Crystal & Space group & System & Method & Remark & Static permittivity \\
\hline
Cd$_2$AlAsN$_4$ & Pmn2$_1$ & - & r2SCAN meta-GGA & doubtful & 10.8 \\
Mg$_2$ZnCdPt$_2$O$_8$ & Imm2 & +1% [010] uniaxial strain & r2SCAN meta-GGA & - & 9.8 \\
InGa$_5$P$_5$As & P3m1 & - & DFT (PBEsol) & doubtful & 13.5 \\
diyttrium triselenide & C2/c & - & DFT (PBEsol) & doubtful & 18.3 \\